Sc4HfAl2 (#166) by r2SCAN → states at the Fermi level 0.87 per eV per atom
W2Ru5GaB2 (#127) by r2SCAN → states at the Fermi level 0.23 per eV per atom
Na8VAs4 (#227) by r2SCAN → states at the Fermi level 0.17 per eV per atom
SrHg4F12 (Im-3) by r2SCAN → states at the Fermi level 0.32 per eV per atom
La2Y3Pt4 (P21/c) by r2SCAN → states at the Fermi level 0.77 per eV per atom
SrAlF6 (Fm-3m) by r2SCAN → states at the Fermi level 1.35 per eV per atom
Hf2V3Si4 (#14) by r2SCAN → states at the Fermi level 0.46 per eV per atom
Y4ZnSe3 (#139) by r2SCAN → states at the Fermi level 0.34 per eV per atom
YRh2Sn4 (#62) by r2SCAN → states at the Fermi level 0.28 per eV per atom
Ti3Ge (#63) by r2SCAN → states at the Fermi level 0.48 per eV per atom
Pa3As4 (#220) by r2SCAN → states at the Fermi level 1.31 per eV per atom
VMnRh4Ga2 (#123) by r2SCAN → states at the Fermi level 0.36 per eV per atom